* an isolated pair of neutral S and Ta atoms, lowest electronic state found, relative to the separate atoms: scalar-relativistic CCSD(T) (remark: not checked against measurements; lacks spin-orbit coupling, which matters here; less sure, as one determinant describes the pair poorly) interaction energy at a separation of 1.1 Å 78.95 eV
* zincblende InP, Cu incorporated on the In sublattice, charge state -2, free-carrier scattering neglected, defect concentration 1 × 10²⁰ cm⁻³: PBEsol (partly with r2SCAN force constants) + T-matrix and Boltzmann transport (remark: the same calculation in r2SCAN missed its lab check on dopants that give free carriers; the change in the bonds probably reaches beyond the atoms calculated) avg. phonon-defect scattering rate (ΔM only, f = 0.5 THz) 0.012 ns⁻¹, avg. phonon-defect scattering rate (ΔM only, f = 1 THz) 0.25 ns⁻¹, avg. phonon-defect scattering rate (ΔM only, f = 1.5 THz) 2.4 ns⁻¹, avg. phonon-defect scattering rate (ΔM only, f = 2 THz) 17 ns⁻¹, avg. phonon-defect scattering rate (ΔM only, f = 3 THz) 20 ns⁻¹
* a-InGaZnO4 (cooling rate 3 K/ps), Zn atom (bonded to 4 O; 3.43 Å from the defect) at an O vacancy holding two H (charge +2; as one H on metal and a hydroxyl; the missing O was bonded to 2 In and 1 Zn; nearest metals In at 2.1 Å, Zn at 2.1 Å, In at 2.2 Å, Ga at 2.9 Å and Zn at 3.4 Å): r²SCAN (remark: not checked against measurements; a learned potential made the glass; without the cell's charged background, about 0.2 eV higher per unit of positive charge; with the core hole its sign may differ) initial-state Zn 1s binding energy relative to the average for zinc in the defect-free film -0.17 eV, initial-state Zn 1s core-level binding energy shift relative to the same atom in the defect-free structure -0.23 eV
* (10-10) surface of GaN with one OH group bound to each outermost gallium atom and one hydrogen atom to each outermost nitrogen atom, surface Ga atom (bonded to 4 N; 2.6 Å below the surface's top heavy atom; one of 6 alike): HSE06 ΔSCF on r2SCAN+rVV10 geometries (remark: its lab check passed, but had no case like this) Ga 2p3/2 chemical shift referenced to the substrate's own Ga 2p3/2 line 0.23 eV